Calculations on the O atom (of those within 4 Å) whose 1s level changes most at an O vacancy holding one H (charge +1) in low-density amorphous InGaZnO₄ (5.53 g/cm³) with r²SCAN ΔSCF (remark: not checked against measurements; a learned potential made the glass; some sites aren't minima in HSE06; some sites include a lasting rearrangement of the glass) yield an intersite spread in the chemical shift of the O 1s photoelectron binding energy (1σ, 24 sites) of 0.51 eV.